When a surface Ir atom (bonded to 9 Ir; 1.3 Å below the surface's top heavy atom; one of 4 alike) of Ir(111), with a quarter layer of O in fcc hollows (2×2) is calculated with RPBE ΔSCF on r2SCAN+rVV10 geometries, the Ir 4f7/2 binding energy (referenced to the Fermi level, calibrated to one measured line) is 60.10 eV and the Ir 4f7/2 core-level shift with respect to the substrate line is -0.71 eV.